DFT results

Calculations on triclinic Cr2Sn2S5 in P-1 with r²SCAN+rVV10 yield a calculated least direct gap of 0.80 eV.
With r2SCAN meta-GGA, we obtain for monoclinic Sm2MoMn3Ge4 in Pm (remark: 4f moments left out; the magnetic order is undecided) a net magnetic moment of 0.0 μB per atom.
Calculations on monoclinic Mg(VO)2(PO4)2 in C2/m with r²SCAN+U yield a formation energy of -2.6 eV per atom.
Calculations on tetragonal NdInVN3 in P4/nmm with r2SCAN meta-GGA yield a formation energy of -1.0 eV per atom.